Computed values

According to DFT (LDA), MoCuAl4 (space group I4/mmm) (on the lattice of TiCuAl4) has an average DOS within approximately ±0.2 eV of the Fermi level of 0.156 states/eV per atom. At the SevenNet-0 (machine-learned potential) level, Sr2CuCoSi2 (space group P-4m2) (remark: without LO-TO splitting) shows an ω_max(Γ) of 369 1/cm.